DFT results

formula; symmetry; system; functional; remark; result
B2 RhIn; -; [111] axis strained uniaxially by +1%; SevenNet-l3i5 (machine-learned potential); -; "strain-induced change in total energy 0.643 meV/atom; uniaxial stress σ (positive in tension) 1.184 GPa"
UCu2P2; P-3m1; +0.75% biaxial strain in the (10-10) plane; GGA-PBEsol; -; "spin polarization near the Fermi level 99.18 %; average in-plane normal stress (+ tensile, − compressive) 1.812 GPa"
CaMn2O5; Pmmn, #59; [001] axis strained uniaxially by +2%; GGA-PBEsol; -; mean atomic volume 10.4 Å^3/atom
wurtz-stannite copper zinc germanium selenide; -; +1.6% biaxial (100) strain at constant perpendicular cell length; vdW-DF2; -; "strain-induced change in total energy 4.092 meV/atom; average in-plane normal stress (+ tensile, − compressive) 1.615 GPa"
Mg3Pt3Cu2; Immm, #71; -; PET-OMat-S (machine-learned potential); -; E_form -0.57 eV atom⁻¹
W2TiTa2C5; R3m, #160; -; SevenNet-l3i5 (machine-learned potential); -; mean atomic volume 10.8 Å^3/atom
sodium hexafluoroiridate(IV); P-31m, #162; -; r²SCAN; -; net magnetization 0.11 μB/atom
MnCoNi2; C2/m; -; PET-OMat-S (machine-learned potential); without LO-TO splitting; top zone-centre optical mode 276 cm^-1
C8H4N2S2; P21/c, #14; -; HSE06+D3; -; calculated band-gap energy 3.87 eV
C34H44; P-1, #2; P = 4.5 GPa; vdW-DF2; doubtful; orientationally averaged effective hole mass (harmonic average) 3.676 m0
Sn3GeSi10; R3m, #160; -; GGA-PBEsol; -; mean atomic volume 23.0 Å^3/atom
La4O3; I4/mmm, #139; +1% (001) biaxial strain; GGA-PBEsol; -; mean atomic volume 19.4 Å^3/atom